r2SCAN predicts that a silicon vacancy near the interface of HfO₂/SiO₂ on Si₀.₇₅Ge₀.₂₅(001) coherently strained to Si (7.3 Å into the Si₀.₇₅Ge₀.₂₅ from interface 4, the lower (001) face of Si₀.₇₅Ge₀.₂₅ against SiO₂, site bonded to 1 Ge + 3 Si) (remark: one site in one model; one charge is only metastable; a nearby site is lower; a lower state of another sort isn't counted; includes a wider rearrangement of the stack; the carrier is trapped on other atoms nearby; the same calculation in HSE06 missed its lab check) has a thermodynamic charge-state transition energy (+1/0) from the valence band top of Si₀.₇₅Ge₀.₂₅ of -0.12 eV.
HSE06 predicts that Au on Si's site near the interface of SiO2 on Si0.75Ge0.25(001) strained to Si (d_int = 3.6 Å (in Si₀.₇₅Ge₀.₂₅, from interface #1)) (remark: one site in one model) has a thermodynamic charge-state transition energy (0/-1) from the valence band top of Si₀.₇₅Ge₀.₂₅ of 0.22 eV.